Computed values

crystal & space group & system & functional & remark & result \\
\hline
Sc$_5$Se$_2$ & C2/c, no. 15 & - & r²SCAN & - & shear modulus 26 GPa; Young's modulus 69 GPa \\
L12 ScIr3 & Pm-3m & (211) surface & r²SCAN & - & surface energy 2.52 J/m2 \\
Fe$_4$Ni$_5$Zn & Pmmm, no. 47 & - & r²SCAN & - & elongation of the equilibrium shape 1.04; flatness of the equilibrium shape 1.08; mean surface energy of the equilibrium shape 2.20 J/m²; formation energy of a 5 nm particle 0.085 eV per atom; sphericity of the equilibrium shape 0.93 \\
BiTh$_3$Te$_2$ & P4/mmm, no. 123 & - & r²SCAN+rVV10 & - & formation energy -1.09 eV/atom \\
CuVO$_3$ & C2/c, no. 15 & - & HSE06 & - & calculated least direct gap 1.63 eV \\
Mg2Al2Se3S2 & P-3m1 & - & HSE06 & - & calculated band gap 2.39 eV \\
LaFeGe$_3$ & I4mm, no. 107 & - & r²SCAN & - & formation energy -0.45 eV/atom \\
Mg$_4$PdGa$_3$ & Pmm2, no. 25 & - & r²SCAN & - & density 4.71 g/cm³; energy above competing phases 30 meV/atom; cohesive energy 2.74 eV/atom; states at Fermi level 0.30 per eV per atom \\
face-centered cubic aluminum & - & ion: Al, by: vacancy, directions: 1 & r²SCAN (on a learned potential's structures, which DFT didn't relax again where its forces were small, with any size correction from that potential's own relaxations) & - & migration barrier for Al by vacancies along the easiest path 0.76 eV \\
(1 1 4) CsBS$_2$ surface & Immm, no. 71 & - & r²SCAN & perhaps lowered by a distortion & surface energy 0.07 J/m2 \\
HfTiP & Pnma, no. 62 & - & r²SCAN & the magnetic order is undecided & net magnetic moment 0.07 μB/atom \\
BaHf(BO3)2 & R-3c & - & r²SCAN & - & electronic permittivity by r2SCAN 3.20 \\
PbSnTe2 & P4/mmm & interstitial Cd & r²SCAN+rVV10, against HSE06's band edges & - & defect's donor level, below the conduction-band bottom 0.00 eV \\
Tb$_4$Se$_5$ & I4/m, no. 87 & - & r²SCAN+rVV10 & - & elongation of the equilibrium shape 1; flatness of the equilibrium shape 1.122; share of the equilibrium shape on its main form of face 60 %; mean surface energy of the equilibrium shape 0.72 J/m²; formation energy of a 5 nm particle -2.013 eV per atom; sphericity of the equilibrium shape 0.82 \\
GaSiS$_3$ & P$\bar{3}$1m, no. 162 & - & r²SCAN+rVV10 & - & net magnetic moment 0.00 μB/atom \\
Sr4Nb3O10 & I4/mmm & neutral O vacancy & r²SCAN & - & change of the net moment by a vacancy 0.00 μB \\